{"formula": "amorphous ZrSiO4", "case": "one H2O molecule, at one cell's lowest site, centred 2.39 Å from the nearest atom of the undisturbed glass, closest contact H to O 2.00 Å, at rest", "xc": "r²SCAN+rVV10", "remark": "a learned potential made the glass; bonds of the glass change; for the intact gas, which may also react with the glass", "7th highest harmonic frequency from the guest-only partial Hessian [cm⁻¹]": 310, "8th highest harmonic frequency from the guest-only partial Hessian [cm⁻¹]": 210, "9th highest harmonic frequency from the guest-only partial Hessian [cm⁻¹]": 130}
{"formula": "zinc-blende InP", "sg": "F-43m", "case": "O on P's site next to a vacancy of In, charge -1, spin 1/2, about Cs symmetry, nucleus: In with 4 P at 2.55 to 2.57 Å, 2.55 Å from the atom with the most spin", "xc": "HSE06", "remark": "the isotropic part lacks core polarization", "smallest-magnitude principal value of the ¹¹⁵In hyperfine tensor [MHz]": -98.0, "A(¹¹⁵In) principal value (second largest in magnitude) [MHz]": -98.9, "largest-magnitude principal value of the ¹¹⁵In hyperfine tensor [MHz]": -103}
{"formula": "a-SiO₂ (1 OH : 6 Si) with a single Co interstitial", "case": "q = -1, midgap Fermi level, mean over the most stable site in each supercell", "xc": "PBEsol on r²SCAN geometries", "remark": "not checked against measurements; the glass is a bond-switching model", "solution energy with respect to elemental bulk Co [eV]": 4.49, "solution energy relative to a free Co atom [eV]": -1.33}
{"formula": "the reaction cyclo[CCCH2CH2CH(O)CCH2CH]* → cyclo[CCCH2CH2CH(O)CCHCH]* + H* on Ir(100)", "xc": "RPBE//rev-vdW-DF2", "intrinsic activation energy of the surface step, from the adsorbed reactant [eV]": 0.63}
{"formula": "InGaZnO₄ in a low-density amorphous state at 4.75 g/cm³", "case": "O atom (bonded to 1 In, 1 Ga and 1 Zn; 3.39 Å from the defect) at an O vacancy with one H 4.1 Å away (charge +1; as H on metal; the missing O was bonded to 2 Ga and 1 Zn; the metals nearest to the vacant site are Zn at 2.0 Å, Ga at 2.5 Å, Ga at 3.3 Å, In at 3.6 Å and In at 3.7 Å)", "xc": "HSE06 on r²SCAN geometries", "remark": "such values missed their lab check; a learned potential made the glass; includes a lasting rearrangement of the glass", "C_Q(¹⁷O) [MHz]": 5.96}
{"formula": "3C-SiC", "sg": "F-43m", "case": "Li on C's site, charge +1, 2 unpaired electrons, Li relaxed off the site, like an interstitial beside a vacancy, no free-carrier scattering, 1e20 defects/cm³, 300 K, relaxation-time approximation", "xc": "r²SCAN + T-matrix and Boltzmann transport", "remark": "this method missed its lab check on dopants that give free carriers; the defect's scattering is probably a little low; leaves out scattering by the defect's spin or reorientation; may not be converged in the phonon mesh; rough, as a distortion around the defect is nearly unstable", "frequency below which phonons carry 50% of the heat [THz]": 6.8, "phonon MFP at 50% thermal conductivity accumulation [nm]": 48}
{"formula": "surface reaction Rh(acac)(CO)₂* -> Rh(CO)₂* + acac* on the (111) surface of Rh precovered with 7.6 CO per nm²", "case": "1.57 nm² cell, acac: acetylacetonate", "xc": "RPBE//rev-vdW-DF2", "remark": "the barrier may be far too high, as the path may not begin at the reactant's lowest pose; the barrier may be far too high, as the top wasn't joined to the reactant; no saddle, as the path falls straight to the products", "maximum energy along the proposed reaction path, relative to the gas-phase reactant [eV]": 2.88}
{"formula": "Cl loss from MoCl₅* to give MoCl₄* and Cl* on the Si-terminated (110) facet of Mo₃Si already carrying 8.9 Si adatoms per nm²", "case": "1.35 nm² surface supercell", "xc": "rev-vdW-DF2", "remark": "this method missed its lab check on clean surfaces' barriers; it may split as it lands; further bonds break past the saddle", "intrinsic activation energy of the surface step, from the adsorbed reactant [eV]": 0.34}
{"formula": "wurtzite AlN", "sg": "P63mc", "case": "Ga on Al's site next to a vacancy of N, net spin 1 μB at charge +2 and 0 μB at charge +1", "xc": "r2SCAN", "remark": "such values missed their lab check", "full width at half maximum of the emission band at 0 K for electron capture at charge +2 [eV]": 0.52}
{"formula": "Mg on the Mo site at the (112)[11̄0] symmetric tilt grain boundary in C11b MoSi₂", "case": "most compressed Mo substitutional site, solute coverage 1/0.82 nm⁻²", "xc": "r2SCAN", "remark": "not checked against measurements", "segregation energy relative to a substitutional site in bulk MoSi₂ (negative = favorable segregation) [eV]": -0.32}
{"formula": "clean (1̄11)-oriented monoclinic HfO₂ surface", "case": "surface O atom (bonded to 2 Hf, and to Ga of the adsorbate; level with the adsorbate-free surface's top heavy atom) beside the adsorbed product of the step GaEt3 → GaEt2* + Et*, adsorbate coverage of 0.76 per nm²", "xc": "HSE06 ΔSCF on r²SCAN+rVV10 geometries", "remark": "its lab check passed, but had no case like this; the product may have lower forms", "O 1s binding energy (referenced to the vacuum level of the adsorbate-free surface, calibrated to one measured line) [eV]": 534.80, "O 1s BE shift from the substrate signal [eV]": -0.68}
{"formula": "interstitial O in the Si₄O₅N₂/Si(001) interface region", "case": "5.4 Å into the Si from interface 1, bonded to 2 Si at charge 0, Fermi level at the VBM of Si, against O2 molecules", "xc": "HISS", "remark": "one site in one model; not checked against measurements", "E^f (q = 0) [eV]": -3.20}
{"formula": "amorphous oxide of In and Zn in the atomic ratio 2:1", "case": "Zn atom (bonded to 3 O; to 4 O without the defect; 3.73 Å from the defect) at interstitial H (charge -1; as a hydroxyl; nearest metals In at 2.4 Å, In at 2.7 Å, In at 2.7 Å, In at 2.8 Å and Zn at 2.8 Å)", "xc": "HSE06 on r²SCAN geometries", "remark": "such values missed their lab check; a learned potential made the glass; the structure isn't a minimum in HSE06; it may ionize in a larger cell; metals trap two of the electrons, and in HSE06 such forms are almost never as stable as charge +1", "⁶⁷Zn NQCC (C_Q) [MHz]": 13.3}
{"formula": "amorphous WO₃ network", "case": "reaction W-O + HCl → W-Cl + H-O of one molecule with one W-O bond, at one 1.7 Å bond picked for a low transition state, with the attacked W bonded to 5 O, and the leaving O to 1 W, before the molecule comes", "xc": "r²SCAN+rVV10", "remark": "a learned potential made the glass; its cells are open ones, with large voids", "net atomic charge on the attacked W (Bader) [e]": 2.98, "net Bader charge on the departing O [e]": -0.80}
{"formula": "TiN(111), with a full layer of O in the places of the next N, and H on one O in three", "case": "band of the bend of OH bonded to three Ti (the lower in wavenumber of 2 such; 5 modes per cell), 0.9 nm² cell", "xc": "PBEsol", "remark": "such values missed their lab check in r2SCAN+rVV10; an idealized termination", "mean harmonic wavenumber weighted by IR intensity [cm⁻¹]": 604}
{"formula": "amorphous oxide of In and Ga in the atomic ratio 3:1", "case": "O atom (bonded to 3 In; 3.31 Å from the defect) at interstitial H (charge -1; as a hydroxyl; nearest metals In at 2.5 Å, In at 2.5 Å, In at 2.6 Å, In at 2.8 Å and In at 3.2 Å)", "xc": "HSE06 on r²SCAN geometries", "remark": "such values missed their lab check; a learned potential made the glass; metals trap two of the electrons, and in HSE06 such forms are almost never as stable as charge +1; includes a lasting rearrangement of the glass", "C_Q(¹⁷O) [MHz]": 4.93}
{"formula": "Si–O bond cleavage in Si(OH)₃-OTi(OH)₃ (titanium silicate cluster model) by HF with H₃O⁺ in aqueous solution", "case": "with 3 extra water molecules treated explicitly, 1 mol L⁻¹ preassembled etchant, via an associative pathway", "xc": "r²SCAN-D4/SMD//B3LYP-D4", "remark": "this method missed its lab check; the metal has fewer neighbors than in many solids, so may react far more easily than its film; the metal may hold too few waters; forms with a further bridge, which can be much lower, were left out", "Δ‡G at 25 °C (greatest increase from the reactants or any preceding local minimum) [kJ/mol]": 33.5, "decadic logarithm of the Eyring–Polanyi rate per bond in s⁻¹ at 25 °C with the pre-formed etchant complex at 1 mol dm⁻³": 6.9}
{"formula": "the aqueous cleavage of the Si-O bond of Si(OH)3-OSi(CH3)3 (a cluster model of a silylated oxide or low-k film) by HF2⁻", "case": "3 further explicit waters, etchant at 1 mol/L, associative path", "xc": "ωB97M-V/C-PCM//B3LYP-D4", "remark": "this method missed its lab check", "G(reactant complex) − G(separated reactants) at 25 °C [kJ/mol]": 6.9, "first transition-state free energy with respect to infinitely separated reactants (silicon–fluorine bond formation and hydrogen transfer, 25 °C) [kJ/mol]": 91.3, "G_rel of the intermediate (adduct, 25 °C, separated reactants as reference) [kJ/mol]": 47.7, "G(product complex) − G(separated reactants) at 25 °C [kJ/mol]": 12.9}
{"formula": "ordered In₀.₅Al₀.₅P", "sg": "P4̄m2, No. 115", "case": "F at the P position (F_P), Δμi = 0 for all elements, relative to the elemental phases", "xc": "HSE06", "remark": "not checked against measurements", "formation energy for EF in the middle of the band gap [eV]": -1.78, "favored charge state for the Fermi level at the gap center [e]": 0.00, "energy of formation for net charge +2 with the electron chemical potential at the VBM [eV]": -3.19, "energy of formation for net charge 0 with the electron chemical potential at the VBM [eV]": -1.78, "energy of formation for net charge -2 with the electron chemical potential at the VBM [eV]": 2.53}
{"formula": "amorphous oxide of In and Ga in the atomic ratio 1:2", "case": "Ga atom (neighbours O at 1.87, 1.88, 1.92, 1.97 and 2.06 Å; nearest metal Ga at 2.87 Å; 2.35 Å from the defect) at interstitial H (charge +1; as a hydroxyl; nearest metals Ga at 2.3 Å, Ga at 2.4 Å, In at 2.8 Å, Ga at 3.0 Å and Ga at 3.0 Å)", "xc": "r2SCAN", "remark": "such values missed their lab check; a learned potential made the glass", "⁷¹Ga C_Q [MHz]": -17.6, "electric-field-gradient (EFG) asymmetry η": 0.18}
{"formula": "clean (1̄11)-oriented monoclinic ZrO₂ surface", "case": "surface Zr atom (bonded to 6 O, and to O of the adsorbate; 1.4 Å below the adsorbate-free surface's top heavy atom; one of 3 alike) beside intact adsorbed W(CO)6, adsorbate coverage of 0.75 per nm²", "xc": "r²SCAN on r²SCAN+rVV10 geometries", "remark": "less sure, as electrons probably drifted into a level that the hole pulls down", "Bader atomic charge q(Zr) in the core-hole final state, hole charge counted [e]": 2.67}
{"formula": "amorphous oxide of In and Zn in the atomic ratio 1:2", "case": "In atom (bonded to 6 O; 3.39 Å from the defect) at an O vacancy (charge 0; the missing O was bonded to 2 In and 2 Zn; nearest metals In at 1.8 Å, Zn at 1.8 Å, Zn at 2.5 Å, In at 2.7 Å and Zn at 3.1 Å)", "xc": "LAK on r²SCAN geometries", "remark": "such values missed their lab check, which had only other elements; a learned potential made the glass", "indium-115 quadrupolar coupling C_Q [MHz]": 125}
{"formula": "an O vacancy with added H near the interface of amorphous HfO2 on amorphous SiO2", "case": "2.7 Å into the amorphous HfO2 from interface 1", "xc": "r2SCAN", "remark": "one site in one model; includes a wider rearrangement of the stack; a lower structure may be missing; the passivant doesn't stay bonded at the defect; a nearby site is lower; a lower state of another sort isn't counted; not checked against measurements", "energy to release H to an interstitial site 3.8 Å into amorphous HfO₂, Fermi level at the VBM of amorphous HfO₂ [eV]": -0.89}
{"formula": "a-In–Ga–Zn–O with cation ratio In:Ga:Zn = 5:1:6", "case": "In atom (bonded to 4 O at 2.02 to 2.15 Å), defect-free, melt-quenched sample 7", "xc": "r²SCAN with semicore states", "remark": "such values missed their lab check, which had only other elements; a learned potential made the glass", "indium-115 quadrupolar coupling C_Q [MHz]": 291}